At the GGA-PBE level, Mo6AlGe in Pm-3 shows a formation energy of -0.21 eV per atom. According to LDA, Hf₅Nb₃ intermetallic in No. 6 has a DOS near EF (about ±0.2 eV) of 1.156 states/eV per atom. According to GGA-PBEsol, KO₃Cl phase II (in the unit cell of KO₃Br) has a mean nearest-neighbor separation of 1.779 Å and a mean distance d_avg of the 3 nearest atoms from the Cl site of 1.504 Å. At the PBE+D3(BJ) level, ordered Hf₀.₅Zr₀.₅Cl₄ in No. 3 (ε_biax = +1.5% in the (001) plane, all other strains zero) shows a theoretical Eg^dir of 3.651 eV. At the LDA (VWN) level, NiAuSn₈ intermetallic in No. 21 (+3% isotropic strain within the (001) plane) shows a DOS near EF (about ±0.2 eV) of 0.480 states/eV per atom. At the Stillinger-Weber (force field) level, ordered Cd₀.₇₅Hg₀.₂₅S in No. 156 shows a volume per atom of 24.9 A^3/atom. According to GGA-PBE, a 2D slab of TiSSe has a DOS near EF (about ±0.2 eV) of 0.225 states/eV per atom. According to GGA-PBEsol, In₂PO₅ in No. 2 (-1% isotropic strain within the (001) plane) has a conduction-band effective mass of 0.62 m₀. According to GGA-PBE, calcite-type iron borate (remark: not the ground state) has a largest local spin magnetic moment μ_spin of 3.921 Bohr magnetons. As measured, it has an ordered moment of 4.7 μB (for Fe, 77 K). At the PBE+U level, RbZnCrF₆ (rubidium zinc chromium fluoride) in No. 74 shows an a of 7.320 Å, a cell length b of 7.445 Å and a c-axis lattice parameter of 10.58 Å. According to SevenNet-0 (machine-learned potential), ordered Mg₀.₂₅Zn₀.₇₅O in No. 26 (ordering with Pmc21 symmetry, 42% of pairs unlike) has a volume per atom of 12.4 A^3/atom. According to CHGNet 0.3.0 (machine-learned potential), 2H-silicon carbide in No. 186 (+1.5% isotropic strain within the (0001) plane) has a lowest zone-centre optic mode frequency (negative when imaginary) of 213.3 1/cm. At the PBE+D3(BJ) level, TaWS4 in P-6m2 shows a DOS near EF (about ±0.2 eV) of 0.385 states/eV per atom. At the SCAN level, cubic cesium iodide (-2.4% isotropic strain within the (110) plane) shows a theoretical Eg^dir of 4.570 eV. When unstrained CsI (Pm-3m) is measured, the band gap is 6.4 eV. At the GGA-PBEsol level, SnZrSrBaO₆ in No. 216 shows a volume per atom of 14.0 A^3/atom. At the GGA-PBEsol level, Pb₂HfRuO₆ (lead hafnium ruthenium oxide) in No. 107 shows a total magnetic moment per atom of 0.20 μ_B/atom.